Simulation summary

Pd3Sc4Sn (space group Im-3m)
functional: r²SCAN
formation energy: -0.81 eV/atom

GeNa2O24P6Sb2Sr (space group R3)
functional: r²SCAN
formation energy: -2.25 eV/atom

chalcopyrite-ordered AsGa2Sb
functional: r2SCAN+rVV10
formation energy: -0.30 eV/atom

Ba4Mn8O27Sr5Ti (space group R3m)
functional: r²SCAN
formation energy: -2.67 eV/atom

Rb2In3Re5O20 (space group C2/c)
functional: r²SCAN
formation energy: -1.77 eV/atom

F6KLiO2Sn2 (space group Pnma)
functional: HSE
formation energy: -2.47 eV/atom

As3Zr (space group P21/m)
functional: r2SCAN+D4
formation energy: -0.70 eV/atom

Au2N2Ta3 (space group P63/mmc)
functional: r²SCAN
formation energy: -0.76 eV/atom

CFeO6SeTl (space group P1)
functional: r2SCAN+U+rVV10
formation energy: -1.29 eV/atom

Ni2Pd13 (space group P-1)
functional: r²SCAN
formation energy: 0.00 eV/atom

Li2Mg3Ti5O3N5F2 (space group P4/mmm)
functional: r²SCAN
formation energy: -2.46 eV/atom

LaO4Pa (space group Pbcm)
functional: r²SCAN
formation energy: -3.83 eV/atom

Hf3N16Na4Ti9 (space group P1)
functional: r²SCAN
formation energy: -1.61 eV/atom

As3LiO8 (space group P21/c)
functional: HSE
formation energy: -1.27 eV/atom

Rb3Ni3In5 (space group P-6m2)
functional: r2SCAN+rVV10
formation energy: -0.17 eV/atom

HfIr6Ti (space group Fm-3m)
functional: r²SCAN
formation energy: -0.80 eV/atom